Simulation summary

TASK on r2SCAN geometries predicts that InGaZnO<sub>4</sub>:Se (R3m, 6.25% substitution on the O site, [Se] = 3.1×10²¹ cm⁻³) (crystal with Ga and Zn in separate layers, periodic array of neutral dopants, site beside 1 Ga and 3 Zn, at the undoped r2SCAN lattice, site symmetry 3m, no spin-orbit coupling) (remark: not checked against measurements; another form is close in energy, and other methods may prefer it; the valence band edge is ill-defined) has a calculated mean energy of the Se p level in the gap (above the valence band edge) of 0.15 eV, a calculated bottom of the Se p level in the gap (above the valence band edge) of -0.32 eV, a calculated top of the Se p level in the gap (above the valence band edge) of 0.65 eV, a Se p gap-state occupancy of 100 % and a share on Se of the Se p level in the gap of 31 %.